Calculations on the Ge_Si defect in Sr2RuRhSi2 (P-4m2) (6.25% Ge) with HSE06 (remark: doubtful: it relaxed to a cell whose proportions differ from the given one's by over 8%) yield a density of states within about 0.4 eV of the Fermi level of 0.443 states/eV per atom.